{"compound": "β-InSe", "space_group": "#194", "system": "Mo_Se defect, 1 in 16", "method": "BEEF-vdW", "ΔE_sub [eV]": 5.3}
{"compound": "Fr2Pd3Te4", "space_group": "Fmmm", "system": "Sr substituting for Fr, 1 in 8", "method": "BEEF-vdW", "remark": "doubtful: it includes the strain energy of another functional's geometry", "ΔE_sub [eV]": 0.3}
{"compound": "MgB7", "space_group": "Imma", "system": "Hg substituting for B (site 1 of 5), 1 in 28", "method": "PET-OMat-S (machine-learned potential)", "ΔE_sub [eV]": 7.0}
{"compound": "Mg3V2O8", "space_group": "#166", "system": "S_O defect (3-fold site), 1 in 32", "method": "DFT-HSE06", "ΔE_sub [eV]": 3.6}
{"compound": "Mg2InSbN4", "space_group": "Pmn21", "system": "Bi substituting for Sb, 1 in 4", "method": "DFT (LDA)", "remark": "doubtful: it includes the strain energy of another functional's geometry", "ΔE_sub [eV]": 1.9}
{"compound": "orthorhombic perovskite ZnGeO3", "system": "In_Zn defect, 1 in 8", "method": "DFT-HSE06", "remark": "doubtful: it includes the strain energy of another functional's geometry", "ΔE_sub [eV]": 1.8}
{"compound": "HfPdZn4", "space_group": "P6/mmm", "system": "Cd substituting for Zn, 1 in 24", "method": "optPBE-vdW", "remark": "doubtful: it includes the strain energy of another functional's geometry", "ΔE_sub [eV]": 0.6}
{"compound": "TiRuPtAl", "space_group": "#99", "system": "Nb_Ti defect, 1 in 8", "method": "GAM", "remark": "doubtful: it includes the strain energy of another functional's geometry", "ΔE_sub [eV]": 1.2}